Simulation summary

Task: estimate the DFT (PBEsol) result for AlB$_{2}$ (P6/mmm).
Answer: lattice constant a 2.998 Å, lattice constant c 3.260 Å, density 3.181 g/cm³ and mean distance to the nearest neighbour 1.946 Å
In the lab, AlB2 (P6/mmm) shows a = 3.009, c = 3.262 Å (AlB2 type) and a density of 3.19 g/cm³ (298 K).

Q: What does PET-OMat-S (machine-learned potential) give for TiWMoAl$_{5}$ (P4/mmm)?
A: The bulk modulus is 135 GPa.

Q: What does DFT (PBEsol) give for InAl$_{2}$SbAs$_{2}$ (I$\bar{4}$m2)?
A: The hole mass (harmonic mean over directions) is 0.128 m_e, the shear modulus (Hill average) is 31.14 GPa, the Young's modulus (Hill average) is 79.58 GPa, the elastic constant C11 is 107.8 GPa and the elastic constant C12 is 26.01 GPa.

Q: What does PET-OMAD-S (machine-learned potential) give for VW$_{3}$N$_{4}$ (P$\bar{6}$m2)?
A: The elastic constant C44 is 121.6 GPa, the Poisson's ratio (Hill average) is 0.311, the longitudinal speed of sound in a polycrystal is 6.269 km/s, the transverse speed of sound in a polycrystal is 3.283 km/s and the elastic Debye temperature is 512.6 K.

Q: What does r2SCAN meta-GGA give for HfTaC$_{2}$ (P4/nmm)?
A: The volume is 11.7 Å³/atom.

Task: estimate the DFT-LDA result for TiWN (P4/nmm) (remark: doubtful: it includes the strain energy of another functional's geometry).
Answer: energy of formation -0.69 eV/atom

Task: estimate the PET-OMAD-S (machine-learned potential) result for TiCuAl$_{2}$ (R3m).
Answer: shear modulus (Hill average) 37.47 GPa, Young's modulus (Hill average) 100.0 GPa, elastic constant C11 135.0 GPa, elastic constant C12 96.52 GPa, elastic constant C13 53.08 GPa and elastic constant C33 239.8 GPa

Q: What does AM05 give for rock-salt NbC (Fm-3m)?
A: The density of states within about 0.2 eV of the Fermi level is 0.356 states/eV per atom, the mean Fermi velocity is 8.294 10⁵ m/s, the Drude plasma energy (mean over directions) is 7.626 eV and the resistivity times mean free path, ρλ (mean over directions) is 7.029 10⁻¹⁶ Ω m².